P hopping along Si²⁺-O-Si²⁺ at a thick Si(001)/SiO2 interface, model D (across 19: Si-O-Si 147°) at +0.5% strain
functional: HSE06 hybrid DFT
ΔEf referenced to the same atom in the Si crystal: 2.58 eV
energy difference for the hop (final minus initial): 0.00290 eV

B migration along the Si⁰-Si¹⁺-O path at the Si(001)/SiO2 interface (model A, entry 27: Si-Si bond length 2.35 Å, Si-O-Si bond angle 141°) in the +1 charge state
functional: HSE06 hybrid DFT
remark: the structure didn't stay intact
E_f (relative to the atom in c-Si and the same-charge host): 2.08 eV
energy difference for the hop (final minus initial): -2.00 eV
migration barrier: 0.896 eV

Σ5(310) CSL boundary in Cu decorated with C at interstice no. 1
functional: PET-MAD (a learned potential)
segregation energy per defect: -0.598 eV
γGB: 0.471 J/m^2
excess volume per unit grain boundary area: 0.434 Å

oxygen adsorbed on W(110) after dosing 10 L O2 at 300 K
functional: kinetic Monte Carlo on r2SCAN (our DFT code)
oxygen coverage θO: 0.26 ML

oxygen adsorbed on Co(0001) after dosing 3 L O2 at 300 K
functional: kinetic Monte Carlo on PET-MAD (a learned potential)
oxygen coverage θO: 0.49 ML

Ru (11-22) GB with interstitial C (site 1) and two Ru vacancies (loose and tight sites)
functional: PET-MAD (a learned potential)
segregation energy per defect: -0.557 eV
excess volume per unit grain boundary area: 1.13 Å

insertion reaction of AlCl with the H3Si–GeH3 σ bond
functional: CCSD(T) (Psi4, jul-cc-pV(D+d)Z)
ΔE‡_ins: 135.26 kJ/mol
reaction energy ΔE: -57.11 kJ/mol
attacker singlet/triplet gap: 287.67 kJ/mol

H diffusion step via Si⁰–Si³⁺–O at the SiO2/Si(111) interface (model E, entry 1, d(Si–Si) = 2.33 Å, ∠Si–O–Si = 114°) at strain ε = -1.5%
functional: PET-MAD (a learned potential)
ΔEf referenced to the same atom in the Si crystal: -0.441 eV
migration barrier: 0.652 eV

oxygen on the (0001) face of hafnium subjected to -2% strain
functional: BEEF-vdW (VASP)
Ead of O at 1/4 ML coverage: -5.76 eV
ΔE_ads(O, 1/4 → 1/2 ML): -5.62 eV
ΔΦ at 1/4 ML: -0.12 eV
ν⊥(O) at 1/4 ML: 429 1/cm

Cs diffusion hop along (NH)_O–Si⁴⁺–O in a-SiO2 model A (around site 116, ∠Si–O–Si = 154° and 141°)
functional: PET-MAD (a learned potential)
ΔEf referenced to the same atom in the Si crystal: -8.93 eV
migration barrier: 4.26 eV

a Σ3(112) grain boundary in Mo with O in hole 2 and O for its tight atom
functional: PET-MAD (a learned potential)
segregation energy per defect: -2.52 eV
γGB: -6.04 J/m^2
excess volume per unit grain boundary area: 1.04 Å

Σ3 twist (110) grain boundary in Rh, second form
functional: PET-MAD (a learned potential)
γGB: 1.39 J/m^2
excess volume per unit grain boundary area: 0.219 Å